PBEsol predicts that δ-Pd2Al3 [P-3m1] has an elastic stiffness constant C33 of 272.6 GPa, an elastic stiffness constant C44 of 65.72 GPa, a Voigt-Reuss-Hill Poisson ratio ν_VRH of 0.291, a polycrystalline longitudinal sound velocity of 6.113 km s⁻¹, a transverse acoustic velocity vT in polycrystalline form of 3.317 km s⁻¹ and a Debye characteristic temperature from elastic data of 439.2 K.
PBEsol predicts that Mn2NiZnC [P4/mmm, tetragonal] (remark: without LO-TO splitting) has a top zone-centre optical mode of 695 cm⁻¹.
r2SCAN gives ZrScGa4 [P6/mmm] a ΔEf of -0.6 eV atom⁻¹.
HSE06 gives In5As2P2Sb [P1, triclinic] (P1 order with 56% unlike pairs) a volume per atom of 28 Å3/atom.
HSE06 predicts that Rb2LaSbTe3S [Pm, monoclinic] has a computed energy band gap of 1.9 eV.
r²SCAN+rVV10 predicts that L12 CrPd3 (+0.8% biaxial strain in the (001) plane) has a density of states N(E) averaged over approximately EF ± 0.4 eV of 1.087 states/eV per atom, a largest local spin magnetic moment μ_spin of 3.541 μ_B, an elastic strain energy of 0.915 meV/atom and a mean biaxial stress (tension positive) of 1.220 GPa.
r2SCAN gives Hf2Ti2PdCu [Cmmm] (-2.4% biaxial strain in the (001) plane) a density of states N(E) averaged over approximately EF ± 0.2 eV of 0.619 states/eV per atom, an elastic strain energy of 11.62 meV/atom and a mean biaxial stress (tension positive) of -4.460 GPa.
mBJ gives YVO4 [I41/amd] a directionally averaged hole effective mass (harmonic mean) of 4.913 m_e.